Computed values

According to HSE06, the (Mg$_{Hf}$ + S$_{O}$) complex in baddeleyite-type hafnium dioxide (in its lowest form at each charge) (remark: not checked against measurements) has a hydrostatic strain-induced shift in formation energy for charge state q = +2 at ΔV/V = -1.5%, with E$_F$ at the valence band maximum of 129 meV, a hydrostatic strain-induced shift in formation energy for charge state q = +2 at ΔV/V = +1.5%, with E$_F$ at the valence band maximum of -160 meV, a change in defect formation energy at -2% biaxial strain in the (001) plane for charge state +2, with the Fermi level at the VBM of 195 meV, a change in defect formation energy at +2% biaxial strain in the (001) plane for charge state +2, with the Fermi level at the VBM of -354 meV, a strain-induced shift in formation energy for charge state q = +2 with E$_F$ at the valence band maximum, uniaxial stress along [100], ε = -1% of 10 meV and a strain-induced shift in formation energy for charge state q = +2 with E$_F$ at the valence band maximum, uniaxial stress along [100], ε = +1% of -22 meV. At the HSE06 level, the (Ca$_{Al}$ + Cu$_{i}$) complex in sapphire (aluminium oxide) (in its lowest form at each charge) (remark: the supercell may bias an open shell's anisotropy; not checked against measurements) shows a hydrostatic strain-induced shift in formation energy for charge state q = +2 at ΔV/V = -1.5%, with E$_F$ at the valence band maximum of 611 meV, a hydrostatic strain-induced shift in formation energy for charge state q = +2 at ΔV/V = +1.5%, with E$_F$ at the valence band maximum of -598 meV, a change in defect formation energy at -2% biaxial strain in the (001) plane for charge state +2, with the Fermi level at the VBM of 1177 meV, a change in defect formation energy at +2% biaxial strain in the (001) plane for charge state +2, with the Fermi level at the VBM of -679 meV, a strain-induced shift in formation energy for the lowest-energy defect orientation, uniaxial stress along [100], -1% strain, q = +2, E$_F$ = E$_{VBM}$ of 193 meV and a strain-induced shift in formation energy for the lowest-energy defect orientation, uniaxial stress along [100], +1% strain, q = +2, E$_F$ = E$_{VBM}$ of -139 meV. At the HSE06 level, Mn on Ga's site next to S on N's site in wurtzite GaN (P63mc) (in its lowest form at each charge) (remark: not checked against measurements) shows a hydrostatic strain-induced shift in formation energy for charge state q = +1 at ΔV/V = -1.5%, with E$_F$ at the valence band maximum of 253 meV, a hydrostatic strain-induced shift in formation energy for charge state q = +1 at ΔV/V = +1.5%, with E$_F$ at the valence band maximum of -246 meV, a change in defect formation energy at -2% biaxial strain in the (001) plane for charge state +1, with the Fermi level at the VBM of 577 meV, a change in defect formation energy at +2% biaxial strain in the (001) plane for charge state +1, with the Fermi level at the VBM of -464 meV, a strain-induced shift in formation energy for the lowest-energy defect orientation, uniaxial stress along [100], -1% strain, q = +1, E$_F$ = E$_{VBM}$ of 106 meV and a strain-induced shift in formation energy for the lowest-energy defect orientation, uniaxial stress along [100], +1% strain, q = +1, E$_F$ = E$_{VBM}$ of -112 meV. According to HSE06, the (C$_{Si}$ + K$_{i}$) complex in quartz (silicon dioxide) (P3$_2$21) (in its lowest form at each charge) (remark: depends on the cell's size; not checked against measurements) has a hydrostatic strain-induced shift in formation energy for charge state q = +1 at ΔV/V = -1.5%, with E$_F$ at the valence band maximum of -46 meV, a hydrostatic strain-induced shift in formation energy for charge state q = +1 at ΔV/V = +1.5%, with E$_F$ at the valence band maximum of 71 meV, a change in defect formation energy at -2% biaxial strain in the (001) plane for charge state +1, with the Fermi level at the VBM of -9 meV, a strain-induced shift in formation energy for the lowest-energy defect orientation, uniaxial stress along [100], -1% strain, q = +1, E$_F$ = E$_{VBM}$ of -46 meV and a strain-induced shift in formation energy for the lowest-energy defect orientation, uniaxial stress along [100], +1% strain, q = +1, E$_F$ = E$_{VBM}$ of 1 meV. At the HSE06 level, the (Be$_{Ga}$ + S$_{O}$) complex in monoclinic gallia (in its lowest form at each charge) (remark: not checked against measurements) shows a hydrostatic strain-induced shift in formation energy for charge state q = -1 at ΔV/V = -1.5%, with E$_F$ at the valence band maximum of 44 meV, a hydrostatic strain-induced shift in formation energy for charge state q = -1 at ΔV/V = +1.5%, with E$_F$ at the valence band maximum of -45 meV, a change in defect formation energy at -2% biaxial strain in the (001) plane for charge state -1, with the Fermi level at the VBM of -132 meV, a change in defect formation energy at +2% biaxial strain in the (001) plane for charge state -1, with the Fermi level at the VBM of 8 meV, a strain-induced shift in formation energy for charge state q = -1 with E$_F$ at the valence band maximum, uniaxial stress along [100], ε = -1% of -35 meV and a strain-induced shift in formation energy for charge state q = -1 with E$_F$ at the valence band maximum, uniaxial stress along [100], ε = +1% of 30 meV. At the HSE06 level, the (Pd$_{Si}$ + H$_{i}$) complex in diamond cubic silicon (Fd$\bar{3}$m) (in its lowest form at each charge) (remark: the spin is unsure) shows a hydrostatic strain-induced shift in formation energy for charge state q = -1 at ΔV/V = -1.5%, with E$_F$ at the valence band maximum of -4 meV, a hydrostatic strain-induced shift in formation energy for charge state q = -1 at ΔV/V = +1.5%, with E$_F$ at the valence band maximum of 0 meV, a formation energy shift for q = -1 at E$_F$ = E$_V$ under -2% in-plane biaxial strain on (001), energetically preferred orientation of -270 meV, a strain-induced shift in formation energy for the lowest-energy defect orientation, uniaxial stress along [110], -1% strain, q = -1, E$_F$ = E$_{VBM}$ of -177 meV and a strain-induced shift in formation energy for the lowest-energy defect orientation, uniaxial stress along [110], +1% strain, q = -1, E$_F$ = E$_{VBM}$ of -117 meV. At the HSE06 level, the (C$_{B}$ + O$_{N}$) complex in zinc-blende boron nitride (in its lowest form at each charge) (remark: not checked against measurements) shows a hydrostatic strain-induced shift in formation energy for charge state q = +1 at ΔV/V = -1.5%, with E$_F$ at the valence band maximum of 45 meV, a hydrostatic strain-induced shift in formation energy for charge state q = +1 at ΔV/V = +1.5%, with E$_F$ at the valence band maximum of -46 meV, a formation energy shift for q = +1 at E$_F$ = E$_V$ under -2% in-plane biaxial strain on (001), energetically preferred orientation of 185 meV, a formation energy shift for q = +1 at E$_F$ = E$_V$ under +2% in-plane biaxial strain on (001), energetically preferred orientation of 74 meV, a strain-induced shift in formation energy for the lowest-energy defect orientation, uniaxial stress along [110], -1% strain, q = +1, E$_F$ = E$_{VBM}$ of -3 meV and a strain-induced shift in formation energy for the lowest-energy defect orientation, uniaxial stress along [110], +1% strain, q = +1, E$_F$ = E$_{VBM}$ of -58 meV. At the HSE06 level, the (N$_{O}$ + P$_{Si}$) complex in tetragonal HfSiO$_4$ (hafnium orthosilicate) (I4$_1$/amd) (in its lowest form at each charge) (remark: the supercell may bias an open shell's anisotropy; not checked against measurements) shows a hydrostatic strain-induced shift in formation energy for charge state q = +1 at ΔV/V = -1.5%, with E$_F$ at the valence band maximum of 10 meV, a hydrostatic strain-induced shift in formation energy for charge state q = +1 at ΔV/V = +1.5%, with E$_F$ at the valence band maximum of -10 meV, a change in defect formation energy at -2% biaxial strain in the (001) plane for charge state +1, with the Fermi level at the VBM of 70 meV, a change in defect formation energy at +2% biaxial strain in the (001) plane for charge state +1, with the Fermi level at the VBM of -70 meV, a strain-induced shift in formation energy for the lowest-energy defect orientation, uniaxial stress along [100], -1% strain, q = +1, E$_F$ = E$_{VBM}$ of 3 meV and a strain-induced shift in formation energy for the lowest-energy defect orientation, uniaxial stress along [100], +1% strain, q = +1, E$_F$ = E$_{VBM}$ of -31 meV. At the HSE06 level, Au$_{Si}$ in zinc-blende silicon carbide (in its lowest form at each charge) (remark: the spin is unsure; not checked against measurements) shows a hydrostatic strain-induced shift in formation energy for charge state q = -1 at ΔV/V = -1.5%, with E$_F$ at the valence band maximum of 202 meV, a hydrostatic strain-induced shift in formation energy for charge state q = -1 at ΔV/V = +1.5%, with E$_F$ at the valence band maximum of -197 meV, a formation energy shift for q = -1 at E$_F$ = E$_V$ under -2% in-plane biaxial strain on (001), energetically preferred orientation of 119 meV, a formation energy shift for q = -1 at E$_F$ = E$_V$ under +2% in-plane biaxial strain on (001), energetically preferred orientation of -587 meV and a strain-induced shift in formation energy for the lowest-energy defect orientation, uniaxial stress along [110], -1% strain, q = -1, E$_F$ = E$_{VBM}$ of -9 meV. According to HSE06, Ga on Hf's site next to W on Hf's site in HfZrO4 (Pc) (an ordered alloy, in its lowest form at each charge) (remark: not checked against measurements) has a hydrostatic strain-induced shift in formation energy for charge state q = +1 at ΔV/V = -1.5%, with E$_F$ at the valence band maximum of -124 meV, a hydrostatic strain-induced shift in formation energy for charge state q = +1 at ΔV/V = +1.5%, with E$_F$ at the valence band maximum of 87 meV, a change in defect formation energy at -2% biaxial strain in the (001) plane for charge state +1, with the Fermi level at the VBM of -225 meV, a strain-induced shift in formation energy for charge state q = +1 with E$_F$ at the valence band maximum, uniaxial stress along [100], ε = -1% of 39 meV and a strain-induced shift in formation energy for charge state q = +1 with E$_F$ at the valence band maximum, uniaxial stress along [100], ε = +1% of -62 meV.